Computed values

## HgMoSe2 [#160]
derived from AFQMC on cohesion (with the RPA's size correction) results
correlation component E_coh^corr of the cohesive energy: 3.41 eV/atom